Crystal & Symmetry & System & experiment & Method & Remark & Result \\
\hline
Ga6S2Se2Te5 & C2/m & - & - & TM & - & density of states within about 0.4 eV of the Fermi level 0.179 states/eV per atom \\
tetragonal Pd3PtCu4 & P4/mmm & P4/mmm site ordering, fraction of unlike pairs = 50% & - & vdW-DF-cx & - & density of states within about 0.4 eV of the Fermi level 1.131 states/eV per atom \\
rhombohedral La2YNi9 & R-3m & - & - & SOGGA & - & density of states within about 0.4 eV of the Fermi level 1.013 states/eV per atom \\
L10 RhMn & - & cell parameters taken from PtMn & unstrained RhMn (tetragonal CuAu (L1_0) type, P4/mmm): ordered moment = 2.3 μB (for Mn, 77 K, neutron diffraction) & MS2 & - & density of states within about 0.4 eV of the Fermi level 1.187 states/eV per atom; largest spin moment on one atom 3.680 μB \\
Zr3HfSe2Te6 & P2/m & +1.2% biaxial strain in the (010) plane & - & r²SCAN+rVV10 & - & density of states within about 0.4 eV of the Fermi level 0.209 states/eV per atom; energy relative to the unstrained cell 1.468 meV/atom; mean in-plane stress, positive in tension 0.692 GPa \\
trigonal Sn5S7 & P-3m1 & - & - & vdW-DF3-opt2 & - & density of states within about 0.4 eV of the Fermi level 0.406 states/eV per atom \\
triclinic C12H8Br2AgN4 & P-1 & cell parameters taken from C12H8Br2CuN4 & - & rVV10 & doubtful: a missing or small moment may come from starting with too little spin, or none & density of states within about 0.4 eV of the Fermi level 0.104 states/eV per atom \\
monoclinic Ba4Sn2Bi5 & P2/m & - & - & DFT (PBEsol) & - & density of states within about 0.4 eV of the Fermi level 0.482 states/eV per atom \\
orthorhombic CoPdAs & Pnma & - & - & DFT (PBEsol) & - & density of states within about 0.4 eV of the Fermi level 0.535 states/eV per atom; shear modulus (Hill average) 62.58 GPa; Young's modulus (Hill average) 169.8 GPa; energy relative to the P4/nmm structure 30.54 meV/atom; Poisson's ratio (Hill average) 0.357; longitudinal speed of sound in a polycrystal 5.278 km/s \\
monoclinic Hf2Pt2Se5Te3 & Pm & - & - & r²SCAN+rVV10 & - & density of states within about 0.4 eV of the Fermi level 0.220 states/eV per atom \\
trigonal Ba3OsSb2O6 & P-3m1 & - & - & DFT (r2SCAN) & - & density of states within about 0.4 eV of the Fermi level 0.359 states/eV per atom \\
Mn3Pd5 & P2/m & - & Mn3Pd5 (orthorhombic, Cmmm): ordered moment = 3.4 μB (powder, for Mn, other of two inequivalent Mn sites, neutron diffraction) & hybrid DFT (HSE06) & - & density of states within about 0.4 eV of the Fermi level 0.254 states/eV per atom; largest spin moment on one atom 4.405 μB \\
orthorhombic Ag2SnSiTe4 & Ama2 & - & - & optPBE-vdW & - & density of states within about 0.4 eV of the Fermi level 0.209 states/eV per atom \\
tetragonal Zr2FeIr & P4/mmm & ferromagnetic alignment & - & DFT (r2SCAN) & - & density of states within about 0.4 eV of the Fermi level 0.718 states/eV per atom; spin polarisation near the Fermi level -7.56 %; largest spin moment on one atom 2.299 μB \\
NiSiP2 & P-4m2 & P-4m2 order & - & DFT (r2SCAN) & - & density of states within about 0.4 eV of the Fermi level 0.395 states/eV per atom \\
Ge5Si4C3 & Pm & +3.6% shear strain between [001] and [010] & - & vdW-DF2 & - & density of states within about 0.4 eV of the Fermi level 0.066 states/eV per atom \\
rhombohedral CaRuPb2O6 & R-3 & R-3 site ordering, fraction of unlike pairs = 57% & - & DFT (r2SCAN) & - & density of states within about 0.4 eV of the Fermi level 0.218 states/eV per atom; spin polarisation near the Fermi level 78.14 %; largest spin moment on one atom 1.341 μB \\
hexagonal ordered GaSb0.5As0.5 & P-6m2 & - & - & hybrid DFT (HSE06) & - & density of states within about 0.4 eV of the Fermi level 0.330 states/eV per atom \\
tetragonal Ca2MnO3Br & P4/nmm & - & - & rVV10 & not the ground state & density of states within about 0.4 eV of the Fermi level 0.170 states/eV per atom; spin polarisation near the Fermi level 93.41 %; shear modulus (Hill average) 33.79 GPa; Young's modulus (Hill average) 84.59 GPa; elastic constant C11 143.6 GPa; elastic constant C12 68.14 GPa \\
CuGeF6 & P-3 & - & - & BEEF-vdW & doubtful: the average over energy may be far from the value at the Fermi level itself, and can even change the other way & density of states within about 0.4 eV of the Fermi level 0.336 states/eV per atom \\
trigonal ordered As2Se0.5S0.5 & P-3m1 & - & - & r²SCAN+rVV10 & - & density of states within about 0.4 eV of the Fermi level 0.383 states/eV per atom \\
Ir12Co2Ni & I4/m & -0.8% biaxial strain in the (001) plane & - & DFT (r2SCAN) & - & density of states within about 0.4 eV of the Fermi level 0.924 states/eV per atom; spin polarisation near the Fermi level -10.90 %; largest spin moment on one atom 1.977 μB \\
V2Co4PtGeSi4 & I4mm & - & - & MS1 & - & density of states within about 0.4 eV of the Fermi level 0.380 states/eV per atom; spin polarisation near the Fermi level 21.74 %; largest spin moment on one atom 0.736 μB \\
rhombohedral In4Al3N6Sb & R3m & - & - & SOGGA & doubtful & density of states within about 0.4 eV of the Fermi level 0.117 states/eV per atom \\
TiTaO4 & P21212 & - & - & DFT (r2SCAN) & - & density of states within about 0.4 eV of the Fermi level 0.388 states/eV per atom; spin polarisation near the Fermi level 60.99 %; largest spin moment on one atom 0.750 μB; energy relative to the P21/c order 18.30 meV/atom \\
monoclinic Co2PtNi8 & C2/m & - & - & DFT (PBEsol) & - & density of states within about 0.4 eV of the Fermi level 1.313 states/eV per atom; spin polarisation near the Fermi level -59.53 %; largest spin moment on one atom 1.733 μB \\
rhombohedral ordered Hf0.75Ti0.25Fe2 & R3m & ε_biax = -0.75% in the (10-10) plane & - & DFT (r2SCAN) & doubtful & density of states within about 0.4 eV of the Fermi level 0.510 states/eV per atom; spin polarisation near the Fermi level -5.23 %; largest spin moment on one atom 2.472 μB; energy relative to the unstrained cell 1.596 meV/atom; mean in-plane stress, positive in tension -2.460 GPa \\
Co5Al6 & Immm & - & - & r²SCAN+rVV10 & - & density of states within about 0.4 eV of the Fermi level 0.397 states/eV per atom \\
tetragonal Sc2Pt8P & P4/mmm & at 4.5 GPa & - & DFT (r2SCAN) & - & density of states within about 0.4 eV of the Fermi level 0.361 states/eV per atom \\
rhombohedral NbSi7C3Ge5 & R3m & - & - & hybrid DFT (HSE06) & - & density of states within about 0.4 eV of the Fermi level 0.136 states/eV per atom \\
orthorhombic AgGaSnSe4 & Imma & - & - & AM05 & doubtful: the average over energy may be far from the value at the Fermi level itself, and can even change the other way & density of states within about 0.4 eV of the Fermi level 0.268 states/eV per atom \\
Ni9InSn2 & P4/mmm & - & - & DFT (LDA) & - & density of states within about 0.4 eV of the Fermi level 1.058 states/eV per atom \\